compound & symmetry & case & method & remark & b(⁹¹Zr) (axial hf coupling, A∥ = a + 2b) [MHz] \\
\hline
monoclinic ZrO2 & P21/c & vacancy of Zr, charge -1, spin 1/2, about C1 symmetry, nucleus: Zr with 7 O at 2.04 to 2.39 Å, 3.34 Å from the atom with the most spin & HSE06 & the state is in doubt; the isotropic part lacks core polarization & -0.20 \\
HfZrO4 & Pc & vacancy of O next to interstitial H, polar orthorhombic phase, Hf and Zr in alternate (001) planes, charge -2, spin 1/2, on the O site with 1 Hf and 2 Zr at a mean 2.11 Å, about C1 symmetry, nucleus: Zr with 1 H at 1.99 Å and 6 O at 2.12 to 2.48 Å, with the most spin & HSE06 & hardly checked against measurements for such a metal; the orbital term is left out, and may be large; the isotropic part lacks core polarization & -13.5 \\